First-principles data

Bi1 Ge1 Sb1 Te4 (No. 160); LDA; lowest zone-centre optic mode frequency (negative when imaginary) 41.83 1/cm
Cd6SeS2Te3 (P31m); PBE+D3(BJ); atomic volume 30.6 A^3/atom
Gd1 In4 Mn1 (No. 63); PBE+U; atomic volume 23.9 A^3/atom
La1 Y1 (No. 187), at p = 4 GPa; LDA; volume strain εV -8.784 %
Ge2 Nb1 Sn1 (No. 25); PBE; ΔHf 0.40 eV/atom
ScTlS2 (P63/mmc), -1% biaxial strain in the (10-10) plane; r2SCAN; energy difference ΔE with respect to the unstrained lattice 1.707 meV per atom; mean in-plane stress σ∥ (positive = tensile) -1.192 GPa
ordered Ta0.5Nb0.5W (No. 12), C2/m-type order, 44% pairs of dissimilar atoms; PBE; DOS near EF (about ±0.4 eV) 0.719 states/eV per atom
Cs1 F3 Mo1 (No. 221); r2SCAN; atomic volume 18.2 A^3/atom
B1 MgS; PBEsol; total (electronic + ionic) dielectric constant 14.5 [measured: static permittivity = 11 (rock salt)]
C2 Ga1 V1 (No. 156), under biaxial strain of -1% in the (0001) plane; PBE; length of lattice vector a 3.273 angstrom; c 16.04 angstrom; ρ 4.844 g cm⁻³; average nearest-neighbor distance 1.936 angstrom; minimum first-shell coordination distance d_min of V 1.799 angstrom; largest V–ligand distance in the first coordination shell 2.001 angstrom
Al1 Ga2 Sb3 (No. 156); HSE06@PBE; calculated minimum direct band gap 0.907 eV
TaNbCN (Pm), +3% uniaxial strain along [100], other dimensions held; PBEsol; DOS near EF (about ±0.2 eV) 0.600 states/eV per atom; energy difference ΔE with respect to the unstrained lattice 8.838 meV per atom; σ (uniaxial, tension positive) 7.329 GPa
Ag4 Ni1 Pd1 Sn2 (No. 115), +3% shear, axes [001] and [110]; PBE; calculated electronic band gap 0.00 eV
Cu3Au-type Pt3Mn, fixed Pt3Zn cell; CHGNet 0.3.0 (machine-learned potential); polycrystalline shear modulus in the Voigt-Reuss-Hill approximation 22.40 GPa; VRH-averaged elastic modulus E 64.03 GPa; elastic stiffness coefficient c11 168.7 GPa; elastic stiffness coefficient c12 141.8 GPa; elastic stiffness coefficient c44 31.59 GPa; Poisson's ratio (Hill) 0.429
Sc2Sb2S3Se3 (R3m), at 1 GPa; r2SCAN; calculated electronic band gap 1.20 eV
HfZrO4 (R-3m); r2SCAN; atomic volume 10.8 A^3/atom